Simulation summary

one-shot HSE06 on r2SCAN+rVV10 orbitals and geometries predicts that a free-standing (110) film of 6 cation layers cut from rutile (P42/mnm) TiO2 (2×1 cell, bare, doped with 2 Y for Ti and 1 O vacancy per 38 Å² cell, dopants in the middle layers) (remark: not checked against measurements; one-shot gaps come out too wide in this compound; the k-mesh can miss a band edge) has an E_EA on the high-vacuum-level side of the film of 4.91 eV, an electron affinity of the surface with the lower vacuum level of 4.26 eV and a theoretical energy band gap (counting any surface states) of 3.6 eV.

HSE06 on r2SCAN+rVV10 geometries predicts that a Pbcn ZrO₂ (010) slab in vacuum (6 cation layers) (H₂O adsorbed on both surfaces at 1 per 26 Å² each, indexed to lattice parameters 5.0, 5.6 and 5.2 Å) (remark: not checked against measurements; the Pbcn crystal isn't quite a minimum; it may have no barrier to the lower form; sensitive to the arrangement of H; only metastable; the k-mesh can miss a band edge) has an electron affinity from the bulk CBM, averaged over both surfaces of 2.12 eV.

one-shot HSE06 on r2SCAN+rVV10 orbitals and geometries gives an isolated slab with 8 metal-atom layers built from bulk ferroelectric Pca21 Hf₀.₅Zr₀.₅O₂ in the (011) orientation (spontaneous polarization along c, Hf and Zr on alternating atomic planes, 2:1 F-for-O exchange, 3 O replaced per 37 Å² of each surface) (remark: not checked against measurements; the k-mesh can miss a band edge) an electron affinity χ of the negatively poled surface, referenced to the bulk conduction band minimum of 4.39 eV.